Q: What does DFT (PBEsol) give for the (010) Ag5Cu4 surface [Fmmm, No. 69] (film 6.1 angstroms in thickness) (remark: doubtful)?
A: The density of states within about 0.2 eV of the Fermi energy is 0.380 states/eV per atom.

Task: estimate the rMS-RPBEl result for a (100) film of Ta2NbAl2 (about 14 Å thick (on the ordered crystal's own axes), with In for the outermost Al).
Answer: density of states within about 0.2 eV of the Fermi energy 0.551 states/eV per atom

Task: estimate the WC result for the (100) HfTi2Ga2 surface [P4/mbm, No. 127] (film 14.4 angstroms in thickness).
Answer: density of states within about 0.2 eV of the Fermi energy 1.170 states/eV per atom

Task: estimate the DFT (LDA) result for the (100) Ca4Rh2Zn3 surface [C2/m, No. 12] (film 14.5 angstroms in thickness) (remark: doubtful).
Answer: density of states within about 0.2 eV of the Fermi energy 0.483 states/eV per atom

Task: estimate the hybrid DFT (HSE06) result for the (110) Ni3In4 surface [C2/m, No. 12] (film 7.8 angstroms in thickness) (remark: doubtful).
Answer: density of states within about 0.2 eV of the Fermi energy 0.460 states/eV per atom

Task: estimate the DFT (PBEsol) result for a (111) film of La6In2N (about 12 Å thick (on the ordered crystal's own axes), with Tl for the outermost In).
Answer: density of states within about 0.2 eV of the Fermi energy 1.285 states/eV per atom

Q: What does hybrid DFT (HSE06) give for the (101) surface of CaMg5Y4 [P4/mmm] (11.1 Å film)?
A: The density of states within about 0.2 eV of the Fermi energy is 0.878 states/eV per atom.

Q: What does rev-vdW-DF2 give for the (010) HfIrAl2 surface [Cmcm, No. 63] (film 4.8 angstroms in thickness)?
A: The density of states within about 0.2 eV of the Fermi energy is 0.968 states/eV per atom.